With r2SCAN, we obtain for Ba$_{8}$Cr$_{3}$N$_{8}$ (C2/m) an elastic constant C$_{46}$ of 0.1 GPa.
With r2SCAN, we obtain for Ba$_{8}$In$_{8}$O$_{19}$ (Cm) an elastic constant C$_{46}$ of -1.8 GPa.
Calculations on PuTe$_{3}$ (Cmcm) with r²SCAN+rVV10 yield an elastic constant C$_{44}$ of 14.7 GPa, an elastic constant C$_{55}$ of 53.3 GPa and an elastic constant C$_{66}$ of 15.0 GPa.
With r2SCAN, we obtain for Er$_{3}$CuGeS$_{7}$ (P6$_{3}$) an elastic constant C$_{11}$ of 134 GPa, an elastic constant C$_{12}$ of 43.4 GPa, an elastic constant C$_{13}$ of 55.1 GPa, an elastic constant C$_{33}$ of 68.0 GPa and an elastic constant C$_{44}$ of 40.8 GPa.